Calculated properties

Q: What does GGA-PBEsol give for (Ba, W) co-doped monoclinic HfO₂ (P21/c) with 3.12% Ba and 3.12% W on the cation sites (stress-free, one quasi-random Hf30BaWO64 cell) (remark: not checked against measurements)?
A: The theoretical band gap (counting any defect levels) is 2.00 eV.

Q: What does HSE06 on r2SCAN+rVV10 geometries give for a bilayer of PtSSe (S-Pt-Se from the bottom) in AbC BaC stacking (sites lettered from the bottom, anions in capitals) (remark: not checked against measurements)?
A: The theoretical band gap is 1.44 eV.

Q: What does HSE06 on r2SCAN+rVV10 geometries give for Mg/Sn co-substituted AlN in the layered hexagonal phase, kept flat, with cation-site fractions of 25% and 25%, respectively (stress-free, one quasi-random Al24Mg12Sn12N48 cell) (remark: this method missed its lab check)?
A: The theoretical band gap (counting any defect levels) is 1.91 eV.

Q: What does HSE06 on r2SCAN+rVV10 geometries give for a bilayer of GaSe-type Ga2SSe (S-Ga-Ga-Se from the bottom) on HfS2 in AbC AbbA stacking (sites lettered from the bottom, anions in capitals, strained to a common lattice) (remark: not checked against measurements)?
A: The theoretical band gap is 1.65 eV.

Q: What does HSE06 on r2SCAN+rVV10 geometries give for rocksalt BaO with 1 Ba replaced by Mg in a supercell of 16 formula units (stress-free, space group R3m) (remark: not checked against measurements)?
A: The theoretical band gap is 3.59 eV.

Q: What does HSE06 on r2SCAN+rVV10 geometries give for Pb-substituted perovskite BaTiO₃ (1 Pb on Ba sites per 8 formula units) (stress-free, space group R3m) (remark: not checked against measurements)?
A: The theoretical band gap is 3.88 eV.

Task: estimate the HSE06 on r2SCAN+rVV10 geometries result for a bilayer of GaSe-type GaInS2 (S-Ga-In-S from the bottom) on SnSe2 in AbC BccB stacking (sites lettered from the bottom, anions in capitals, strained to a common lattice) (remark: not checked against measurements).
Answer: theoretical band gap 1.39 eV

Task: estimate the HSE06 on r2SCAN+rVV10 geometries result for zinc blende ZnS with Cd on 33.3% of the cation sites (stress-free, one quasi-random Zn32Cd16S48 cell) (remark: this method missed its lab check).
Answer: theoretical band gap (counting any defect levels) 2.85 eV

Task: estimate the HSE06 on r2SCAN+rVV10 geometries result for Ba- and W-codoped o-Hf₀.₅Zr₀.₅O₂ (Pca2₁), Ba at 3.12% and W at 3.12% of the cation sublattice (stress-free, one quasi-random Hf15Zr15BaWO64 cell) (remark: not checked against measurements).
Answer: theoretical band gap (counting any defect levels) 3.68 eV

Q: What does HSE06 on r2SCAN+rVV10 geometries give for thulium-doped Hf₀.₅Zr₀.₅O₂ in the polar Pca2_1 phase, Tm on 12.5% of cation sites with compensating V_O on 3.12% of O sites (stress-free, one quasi-random Hf14Zr14Tm4O62 cell, uniform polarization reversal with oxygen crossing the cation planes, through Pbcm) (remark: 4f levels left out)?
A: The theoretical band gap (at the transition state) is 4.80 eV.

Task: estimate the HSE06 on r2SCAN+rVV10 geometries result for Sr₅Ti₄O₁₃ in the Ruddlesden-Popper structure with 4 substitutional Pb on the Sr sublattice per 2-formula-unit cell (lowest arrangement found, stress-free, space group P-1) (remark: not checked against measurements).
Answer: theoretical band gap 3.14 eV

Q: What does HSE06 on r2SCAN+rVV10 geometries give for a bilayer of H-WSeTe (Te-W-Se from the bottom) on H-WSeTe (Se-W-Te from the bottom) in AbA BaB stacking (sites lettered from the bottom, anions in capitals) (remark: not checked against measurements)?
A: The theoretical band gap is 1.63 eV.

Q: What does HSE06 on r2SCAN+rVV10 geometries give for Ca- and Mo-codoped o-ZrO₂ (Pca2₁), Ca at 6.25% and Mo at 6.25% of the cation sublattice (stress-free, one quasi-random Zr28Ca2Mo2O64 cell, uniform polarization reversal through the tetragonal structure)?
A: The theoretical band gap (at the transition state) is 3.42 eV.

Q: What does HSE06 on r2SCAN+rVV10 geometries give for calcium-doped Hf₀.₅Zr₀.₅O₂ in the polar Pca2_1 phase, Ca on 6.25% of cation sites with compensating V_O on 3.12% of O sites ((001) film at 0% biaxial strain, one quasi-random Hf15Zr15Ca2O62 cell, uniform polarization reversal through the tetragonal structure)?
A: The theoretical band gap (at the transition state) is 5.34 eV.

Task: estimate the r2SCAN+rVV10 result for Al- and V-codoped o-Hf₀.₅Zr₀.₅O₂ (Pca2₁), Al at 9.38% and V at 9.38% of the cation sublattice (stress-free, one quasi-random Hf13Zr13Al3V3O64 cell) (remark: not checked against measurements).
Answer: theoretical band gap (counting any defect levels) 2.06 eV

Q: What does r2SCAN+rVV10 give for polar o-ZrO₂ with 6.25% of the cations replaced by Sn (clamped to the polar phase's (001) plane at 0% biaxial strain, in its own lowest orientation, one quasi-random Zr30Sn2O64 cell) (remark: not checked against measurements)?
A: The theoretical band gap (counting any defect levels) is 4.20 eV.

Task: estimate the HSE06 on r2SCAN+rVV10 geometries result for rock salt ZnO with Na on 8.33% of the cation sites and Y on 8.33% of the cation sites (stress-free, one quasi-random Zn40Na4Y4O48 cell) (remark: this method missed its lab check).
Answer: theoretical band gap (counting any defect levels) 3.10 eV

Q: What does r²SCAN give for an α-In₂Se₃-type monolayer of Ga₂SeTe₂ (Se-Ga-Te-Ga-Te from the bottom) (the polar form is the one with its fourfold metal below, in the reversed form with its fourfold metal above, on the polar form's lattice) (remark: not checked against measurements; the polar form is unstable)?
A: The theoretical band gap is 0.58 eV.

Task: estimate the r2SCAN+rVV10 result for aluminum-doped HfO₂, antipolar orthorhombic phase (Pbca), 12.5% of cation sites doped, 3.12% of oxygen sites vacant as compensation (clamped to the polar phase's (111) plane at 0% biaxial strain, in its own lowest orientation, one quasi-random Hf28Al4O62 cell) (remark: not checked against measurements).
Answer: theoretical band gap (counting any defect levels) 4.48 eV

Q: What does HSE06 on r2SCAN+rVV10 geometries give for polar orthorhombic (Pca21) Hf₀.₅Zr₀.₅O₂ with Al on 6.25% of the cation sites and Cl on 3.12% of the anion sites (stress-free, one quasi-random Hf15Zr15Al2O62Cl2 cell, uniform polarization reversal with oxygen crossing the cation planes, through Pbcm)?
A: The theoretical band gap (at the transition state) is 5.41 eV.

Task: estimate the HSE06 on r2SCAN+rVV10 geometries result for Sr/Ge co-substituted AlN in the layered hexagonal phase, kept flat, with cation-site fractions of 4.17% and 4.17%, respectively (stress-free, one quasi-random Al44Sr2Ge2N48 cell) (remark: this method missed its lab check).
Answer: theoretical band gap (counting any defect levels) 3.70 eV

Q: What does DD-PBE0 on r2SCAN+rVV10 geometries give for perovskite-structured PbTiO₃ ((110) film at -2% biaxial strain, space group Pm) (remark: not checked against measurements)?
A: The theoretical band gap is 2.76 eV.

Q: What does DD-PBE0 on r2SCAN+rVV10 geometries give for perovskite BaZrO3 with 1 Mg for Zr and 2 Nb for Zr in 8 formula units (lowest arrangement found, stress-free, space group P4/m) (remark: not checked against measurements; its symmetry isn't settled)?
A: The theoretical band gap is 4.42 eV.

Task: estimate the r2SCAN+rVV10 result for lanthanum-doped ZrO₂, antipolar orthorhombic phase (Pbca), 6.25% of cation sites doped, 1.56% of oxygen sites vacant as compensation (clamped to the polar phase's (001) plane at -3% biaxial strain, in its own lowest orientation, one quasi-random Zr30La2O63 cell) (remark: not checked against measurements).
Answer: theoretical band gap (counting any defect levels) 3.98 eV